r2SCAN gives tetragonal Mn$_2$K$_3$P$_2$F (space group No. 139) a ΔE$_f$ of -1.22 eV atom⁻¹.